Calculated properties

Formula, Space group, System, Method, Remark, Result
α-Si₃N₄, P31c, "carbon on the silicon site (C_Si), Wyckoff 6c, CN = 4 (N), d_avg = 1.74 Å", HSE06, -, emission FWHM at 300 K for hole capture in charge state -1 0.78 eV
tetragonal PbTiO₃, -, platinum on the lead site (Pt_Pb), HSE06, -, full width at half maximum of the emission band at 300 K for electron capture at charge +1 0.66 eV
GaAlSb2, P-4m2, "K on Ga's site, an ordered alloy", DD-RSH-CAM, a charge may not be stable, full width at half maximum of the emission band at 300 K for electron capture at charge -1 0.29 eV
1T-HfS2, P-3m1, Cu on Hf's site, DD-RSH-CAM, a lower state may be missing; a charge may not be stable; this method missed its lab check on levels, full width at half maximum of the emission band at 300 K for electron capture at charge -1 0.35 eV